## β-Si3N4(0001) with 6.0 NH2 and 6.0 NH per nm², N atom (in a molecule with no bond to the surface; bonded to 2 C and Sn; accepting an H bond from N; one of 4 alike) of intact adsorbed Sn(NMe2)4, coverage 0.67 per nm²
PBEsol ΔSCF on r²SCAN+rVV10 geometries results
remark: not checked against measurements
core-level N 1s binding-energy shift (relative to N bonded to 2 C and Sn in gaseous Sn(NMe2)4): -0.46 eV

## O-terminated TiN(111) (1 ML of O on the sites of the next N layer, with H on one third of the O atoms), N atom (in C8H27HfN4; bonded to 2 C and Hf) of reacted Hf(NMe2)4 (turned into C8H27HfN4 (with H3 from the slab, on O)), θ = 0.62 nm⁻²
PBEsol ΔSCF on r²SCAN+rVV10 geometries results
remark: not checked against measurements; an idealized termination; other products may be lower; the hole is probably overscreened in this small cell; a charge-transfer final state, so the main line may lie higher
core-level N 1s binding-energy shift (relative to N bonded to 2 C and Hf in gaseous Hf(NMe2)4, after adding the adsorbate-free surface's work function): 0.09 eV

## Si$_3$N$_4$ film on the Si(001) substrate, N atom (bonded to 1 H at 1.02 Å and 2 Si at 1.70 to 1.73 Å; 0.5 Å from the defect's centre; 0.1 Å into the amorphous Si3N4 from the interface) at an N dangling bond (backed by two Si) with added H (charge +2; 0.1 Å into the amorphous Si3N4 from the interface) in a stack
r²SCAN ΔSCF on HSE06 geometries results
remark: atoms' shifts narrowly missed their lab check; one small model of the interface; includes a wider rearrangement of the stack
core-level N 1s binding-energy shift (relative to the same atom without the defect): 0.67 eV

## non-crystalline Al$_2$O$_3$ carrying 7.2 OH per nm² of surface, N atom (in C12H33N4Zr; bonded to H, 2 C and Zr; donating an H bond to O) of reacted Zr(NEtMe)4 (turned into C12H33N4Zr (with H from the slab, on O)), θ = 0.45 nm⁻²
PBEsol ΔSCF on r²SCAN+rVV10 geometries results
remark: not checked against measurements; one small patch, and a learned potential made the glass; the surface is metastable, as it has a lower form; other products may be lower
core-level N 1s binding-energy shift (relative to N bonded to 2 C and Zr in gaseous Zr(NEtMe)4): 1.82 eV

## hydroxylated monoclinic HfO2(001), with 7.6 bridging OH per nm², N atom (in C8H26N4Zr; bonded to 2 C and Zr; one of 2 alike) of reacted Zr(NMe2)4 (turned into C8H26N4Zr (with H2 from the slab, on O)), coverage 0.95 per nm²
r²SCAN ΔSCF on r²SCAN+rVV10 geometries results
remark: not checked against measurements; other products may be lower
core-level N 1s binding-energy shift (relative to N bonded to 2 C and Zr in gaseous Zr(NMe2)4): 0.22 eV
initial-state part of the N 1s shift (relative to N bonded to 2 C and Zr in gaseous Zr(NMe2)4): 1.14 eV
final-state (screening) part of the N 1s shift (relative to N bonded to 2 C and Zr in gaseous Zr(NMe2)4): -0.92 eV

## clean NiSi(010) (Pnma setting, b the shortest axis), N atom (bonded to 2 C and Zr) of intact adsorbed ZrCp(NMe2)3, θ = 0.44 nm⁻²
RPBE ΔSCF on r²SCAN+rVV10 geometries results
remark: not checked against measurements; the thin slab distorts; the surface is metastable, as it has a lower form; partly dissociated, with a bond stretched by over 18%
core-level N 1s binding-energy shift (relative to N bonded to 2 C and Zr in gaseous ZrCp(NMe2)3, a mean over 3 such atoms, after adding the adsorbate-free surface's work function): -0.16 eV

## AlN(10-10) with one NH$_2$ adsorbed at each top-layer Al site and one H at each top-layer N site, N atom (in C9H17N2Zr; bonded to 2 C and Zr; accepting an H bond from N; one of 2 alike) of the adsorbed product of the step N-H* + ZrCp(NMe2)3 → N-Zr(C5H5)(NMe2)2* + HNMe2, θ = 1.08 nm⁻²
PBEsol ΔSCF on r²SCAN+rVV10 geometries results
remark: not checked against measurements; the product may have lower forms
core-level N 1s binding-energy shift (relative to N bonded to 2 C and Zr in gaseous ZrCp(NMe2)3, a mean over 3 such atoms): -1.57 eV

## clean Cu(111) surface, N atom (bonded to 2 C and Ge, and to Cu of the surface) of intact adsorbed Ge(NMe2)4, θ = 1.14 nm⁻²
RPBE ΔSCF on r²SCAN+rVV10 geometries results
remark: not checked against measurements; the hole is probably overscreened in this small cell
core-level N 1s binding-energy shift (relative to N bonded to 2 C and Ge in gaseous Ge(NMe2)4, after adding the adsorbate-free surface's work function): 0.43 eV

## hexagonal GaN, indium incorporated on the gallium sublattice neighboring a gallium self-interstitial ($\mathrm{In_{Ga}}$–$\mathrm{Ga_{i}}$), charge +1, atom: N with 3 Ga at 1.92 to 1.94 Å and 1 In at 2.11 Å, 2.1 Å from the defect
r²SCAN ΔSCF results
remark: such values missed their lab check
core-level N 1s binding-energy shift (relative to the perfect crystal): 0.20 eV
initial-state part of the N 1s shift (relative to the perfect crystal): 0.29 eV
final-state (screening) part of the N 1s shift (relative to the perfect crystal): -0.09 eV

## clean In$_{0.5}$Ga$_{0.5}$As(110) surface, N atom (bonded to 3 H, and to Ga of the surface) of intact adsorbed NH3, θ = 0.69 nm⁻²
HSE06 ΔSCF on r²SCAN+rVV10 geometries results
remark: not checked against measurements; the alloy is an ordered stand-in
core-level N 1s binding-energy shift (relative to N bonded to 3 H in gaseous NH3): -0.17 eV

## hydroxylated monoclinic ZrO$_2$(-111) surface (4.5 bridging OH/nm²), N atom (bonded to 2 C and Si; accepting an H bond from O) of intact adsorbed SiH2(NEt2)2, θ = 0.75 nm⁻²
PBEsol ΔSCF on r²SCAN+rVV10 geometries results
remark: not checked against measurements; a bond of the surface opens
core-level N 1s binding-energy shift (relative to N bonded to 2 C and Si in gaseous SiH2(NEt2)2): -0.65 eV

## clean InP(110) surface, N atom (in NH2; bonded to 2 H, and to In of the surface) of the adsorbed product of the step NH3 → NH2* + H* (NH3 dissociates at a bond to H), θ = 0.68 nm⁻²
HSE06 ΔSCF on r²SCAN+rVV10 geometries results
remark: not checked against measurements; the product may have lower forms
core-level N 1s binding-energy shift (relative to N bonded to 3 H in gaseous NH3): -4.04 eV

## pristine (001) facet of C54-type TiSi$_2$, N atom (in C9H17N2Zr; bonded to 2 C and Zr) of reacted ZrCp(NMe2)3 (split into C9H17N2Zr (on Si and Ti) and C2H6N (on Ti)), θ = 0.64 nm⁻²
r²SCAN ΔSCF on r²SCAN+rVV10 geometries results
remark: not checked against measurements; the thin slab distorts; the surface is metastable, as it has a lower form; other products may be lower
core-level N 1s binding-energy shift (relative to N bonded to 2 C and Zr in gaseous ZrCp(NMe2)3, a mean over 3 such atoms, after adding the adsorbate-free surface's work function): -1.20 eV
initial-state part of the N 1s shift (relative to N bonded to 2 C and Zr in gaseous ZrCp(NMe2)3, a mean over 3 such atoms, after adding the adsorbate-free surface's work function): 0.76 eV
final-state (screening) part of the N 1s shift (relative to N bonded to 2 C and Zr in gaseous ZrCp(NMe2)3, a mean over 3 such atoms, after adding the adsorbate-free surface's work function): -1.96 eV

## (101)-oriented α-cristobalite SiO$_2$ with a single-silanol surface concentration of 4.9 × 10¹⁴ cm⁻², N atom (in C6H19N3OTa; bonded to 2 C and Ta; N-C 1.46 Å, N-Ta 1.98 Å; one of 2 alike) of the adsorbed product of the step O-Ta(NMe2)4* + H2O → O-Ta(NMe2)3(OH)* + HNMe2 (earlier: Ta(NMe2)5 binds at O-H and loses NMe2 as HNMe2), θ = 0.61 nm⁻²
r²SCAN ΔSCF on r²SCAN+rVV10 geometries results
remark: not checked against measurements; the product may have lower forms
core-level N 1s binding-energy shift (relative to N bonded to 2 C and Ta in gaseous Ta(NMe2)5, a mean over 5 such atoms): 1.15 eV
initial-state part of the N 1s shift (relative to N bonded to 2 C and Ta in gaseous Ta(NMe2)5, a mean over 5 such atoms): 1.60 eV
final-state (screening) part of the N 1s shift (relative to N bonded to 2 C and Ta in gaseous Ta(NMe2)5, a mean over 5 such atoms): -0.45 eV

## rhombohedral LaAlO$_3$ in R-3c, hafnium incorporated on the aluminum sublattice neighboring nitrogen incorporated on the oxygen sublattice ($\mathrm{Hf_{Al}}$–$\mathrm{N_{O}}$), charge +2, atom: N with 1 O at 1.55 Å, 1 Al at 1.91 Å, 1 Hf at 2.13 Å and 4 La at 2.48 to 3.31 Å, part of the defect
PBEsol ΔSCF on r²SCAN geometries results
remark: such values missed their lab check
core-level N 1s binding-energy shift (relative to N on O's site at charge -1): 3.53 eV

## SiO$_2$ with an underlying Si$_3$N$_4$ layer, N atom (bonded to 4 Si at 1.84 to 2.01 Å; 4.4 Å from the defect's centre; 5.3 Å into the amorphous Si3N4 from the other interface) at an N vacancy (charge +1; 6.2 Å into the amorphous Si3N4 from the interface) in a stack
HSE06 ΔSCF results
remark: atoms' shifts narrowly missed their lab check; one small model of the interface
core-level N 1s binding-energy shift (relative to the same atom without the defect): 1.74 eV

## Al$_{0.25}$Ga$_{0.75}$N(0001) with an overlayer of Al$_2$O$_3$, N atom (bonded to 1 H at 1.01 Å, 1 Al at 1.90 Å and 2 Ga at 1.97 Å; bonded to the added H; 6.4 Å into the Al0.25Ga0.75N from the interface at the N face (000-1) of Al0.25Ga0.75N) at interstitial H (charge +1; 5.4 Å into the Al0.25Ga0.75N from the interface at the N face (000-1) of Al0.25Ga0.75N) in a stack
HSE06 ΔSCF results
remark: atoms' shifts narrowly missed their lab check; one small model of the interface; the glass has partly ordered
core-level N 1s binding-energy shift (relative to the same atom without the defect): 1.38 eV

## nitrided SiO$_2$ on the (11-20) face of 4H-SiC, N atom (bonded to 1 H at 1.03 Å and 3 Si at 1.84 to 1.90 Å; bonded to the added H; 0.8 Å into the 4H-SiC from the interface) at interstitial H (charge +1; 0.1 Å into the amorphous SiO2 from the interface) in a stack
HSE06 ΔSCF results
remark: atoms' shifts narrowly missed their lab check; one small model of the interface
core-level N 1s binding-energy shift (relative to the same atom without the defect): 2.86 eV

## clean rutile SnO$_2$(110) surface, N atom (in C9H17HfN2; bonded to 2 C and Hf; N-C 1.41 to 1.44 Å, N-Hf 2.12 Å) of reacted HfCp(NMe2)3 (split into C9H17HfN2 (on O) and C2H6N (on Sn)), θ = 0.78 nm⁻²
r²SCAN ΔSCF on r²SCAN+rVV10 geometries results
remark: not checked against measurements; other products may be lower
core-level N 1s binding-energy shift (relative to N bonded to 2 C and Hf in gaseous HfCp(NMe2)3, a mean over 3 such atoms): 1.05 eV
initial-state part of the N 1s shift (relative to N bonded to 2 C and Hf in gaseous HfCp(NMe2)3, a mean over 3 such atoms): 2.51 eV
final-state (screening) part of the N 1s shift (relative to N bonded to 2 C and Hf in gaseous HfCp(NMe2)3, a mean over 3 such atoms): -1.46 eV

## monoclinic HfO2(010) between TiN(001) electrodes with 7.5 more O per nm², N atom (bonded to 1 N at 1.40 Å and 3 Ti at 2.01 to 2.07 Å; 2.6 Å from the defect's centre; in the electrode's outer plane) at interstitial O (0.3 Å into the electrode from the electrode's outer plane) in a stack
LAK ΔSCF on r²SCAN geometries results
remark: atoms' shifts narrowly missed their lab check; one small model of the interface; includes a wider rearrangement of the stack; atoms move off their sites
core-level N 1s binding-energy shift (relative to the same atom without the defect): 1.54 eV

## c-BN, beryllium incorporated on the boron sublattice ($\mathrm{Be_{B}}$), charge -1, atom: N with 3 B at 1.52 Å and 1 Be at 1.65 Å, 1.6 Å from the defect
HSE06 ΔSCF on r²SCAN geometries results
remark: such values missed their lab check
core-level N 1s binding-energy shift (relative to the perfect crystal): -1.68 eV

## bixbyite In2O3 in Ia-3, Ga on In's site next to N on O's site, charge +1, on the In site with 6 O at 2.13 to 2.23 Å, atom: N with 1 O at 1.56 Å, 1 Ga at 1.92 Å and 2 In at 2.36 to 2.38 Å, part of the defect
r²SCAN ΔSCF results
remark: such values missed their lab check
core-level N 1s binding-energy shift (relative to N on O's site at charge -1): 3.04 eV
initial-state part of the N 1s shift (relative to N on O's site at charge -1): 2.74 eV
final-state (screening) part of the N 1s shift (relative to N on O's site at charge -1): 0.30 eV

## p(2×2)-O/Ir(111) (0.25 ML, fcc hollow), N atom (in C2H7NSi; bonded to 2 C and Si, and to Ir of the surface) of reacted SiH3(NMe2) (split into C2H7NSi (on Ir and O), H (on Ir) and OH (with O from the slab, with no bond to the surface)), θ = 0.98 nm⁻²
RPBE ΔSCF on r²SCAN+rVV10 geometries results
remark: not checked against measurements; other products may be lower
core-level N 1s binding-energy shift (relative to N bonded to 2 C and Si in gaseous SiH3(NMe2), after adding the adsorbate-free surface's work function): -0.15 eV

## bare h-La$_2$O$_3$(0001), N atom (bonded to 2 C and Hf, and to La of the surface; one of 3 alike) of intact adsorbed HfCp(NMe2)3, θ = 0.83 nm⁻²
r²SCAN ΔSCF on r²SCAN+rVV10 geometries results
remark: not checked against measurements; a little less sure, as it converged slowly
core-level N 1s binding-energy shift (relative to N bonded to 2 C and Hf in gaseous HfCp(NMe2)3, a mean over 3 such atoms): -0.42 eV
final-state (screening) part of the N 1s shift (relative to N bonded to 2 C and Hf in gaseous HfCp(NMe2)3, a mean over 3 such atoms): -0.97 eV